the monoclinic β polymorph of Ga2O3 (C2/m) with Ga-site As doping (site fraction 8.33%, dopant density 3.2×10²¹/cm³) (periodic array of neutral dopants, site beside 6 O, at the undoped r2SCAN lattice, site symmetry m, no spin-orbit coupling) was studied in LAK on r2SCAN geometries (remark: not checked against measurements), where its calculated average energy of the dopant-induced band in the gap above Ev equals 1.89 eV, its calculated bottom of the impurity band in the band gap, measured from the valence band maximum equals 1.34 eV, its calculated E_max(in-gap impurity band) − Ev equals 2.09 eV, its degree of filling of the impurity band in the forbidden gap equals 100 %, its degree of localisation on As of the impurity band in the gap equals 30 % and its in-gap IB weight on the NN atoms of As equals 58 %.
GaP (F-43m) with O replacing 3.12% of the P atoms (7.7×10²⁰ cm⁻³) (periodic array of neutral dopants, at the undoped r2SCAN lattice, no spin-orbit coupling) was studied in r2SCAN (remark: not checked against measurements), where its calculated average energy of the dopant-induced band in the gap above Ev equals 1.28 eV, its calculated bottom of the impurity band in the band gap, measured from the valence band maximum equals 0.79 eV, its calculated E_max(in-gap impurity band) − Ev equals 1.41 eV, its degree of filling of the impurity band in the forbidden gap equals 50 %, its degree of localisation on O of the impurity band in the gap equals 8 % and its in-gap IB weight on the NN atoms of O equals 37 %.
Within TASK on r2SCAN geometries, substitutional Si_(1−x)S_x (Fd-3m, x = 3.12%, [S] = 1.5×10²¹ cm⁻³) (periodic array of neutral dopants, at the undoped r2SCAN lattice, no spin-orbit coupling) (remark: not checked against measurements; its carriers are neither clearly free nor bound) is found to have a calculated average energy of the dopant-induced band in the gap above Ev of 1.10 eV, a calculated bottom of the impurity band in the band gap, measured from the valence band maximum of 0.54 eV, a calculated E_max(in-gap impurity band) − Ev of 1.35 eV, a degree of filling of the impurity band in the forbidden gap of 96 %, a degree of localisation on S of the impurity band in the gap of 15 % and an in-gap IB weight on the NN atoms of S of 36 %.
Within HSE06 on r2SCAN geometries, substitutional Ge_(1−x)Se_x (Fd-3m, x = 3.12%, [Se] = 1.4×10²¹ cm⁻³) (periodic array of neutral dopants, at the undoped r2SCAN lattice, no spin-orbit coupling, conduction band edge taken at L) (remark: not checked against measurements; its carriers are neither clearly free nor bound) is found to have a calculated average energy of the dopant-induced band in the gap above Ev of 0.79 eV, a calculated bottom of the impurity band in the band gap, measured from the valence band maximum of 0.07 eV, a calculated E_max(in-gap impurity band) − Ev of 1.07 eV, a degree of filling of the impurity band in the forbidden gap of 100 %, a degree of localisation on Se of the impurity band in the gap of 10 % and an in-gap IB weight on the NN atoms of Se of 38 %.
Within r2SCAN, diamond (space group Fd-3m) doped with 3.12 at.% substitutional tellurium on carbon sites (5.5×10²¹ atoms/cm³) (periodic array of neutral dopants, at the undoped r2SCAN lattice, site symmetry 3m, no spin-orbit coupling) (remark: not checked against measurements; another form is close in energy, and other methods may prefer it; its carriers are neither clearly free nor bound) is found to have a calculated average energy of the dopant-induced band in the gap above Ev of 3.59 eV, a calculated bottom of the impurity band in the band gap, measured from the valence band maximum of 2.88 eV, a calculated E_max(in-gap impurity band) − Ev of 3.91 eV, a degree of filling of the impurity band in the forbidden gap of 97 %, a degree of localisation on Te of the impurity band in the gap of 35 % and an in-gap IB weight on the NN atoms of Te of 32 %.
bulk GaN (P63mc) in which chlorine occupies 6.25% of the nitrogen positions (impurity density 2.7×10²¹ cm⁻³) (periodic array of neutral dopants, at the undoped r2SCAN lattice, no spin-orbit coupling) was studied in TASK on r2SCAN geometries (remark: not checked against measurements; the structure may be peculiar to so small a cell), where its calculated average energy of the dopant-induced band in the gap above Ev equals 2.68 eV, its calculated bottom of the impurity band in the band gap, measured from the valence band maximum equals 1.84 eV, its calculated E_max(in-gap impurity band) − Ev equals 3.02 eV, its degree of filling of the impurity band in the forbidden gap equals 100 %, its degree of localisation on Cl of the impurity band in the gap equals 1 % and its in-gap IB weight on the NN atoms of Cl equals 44 %.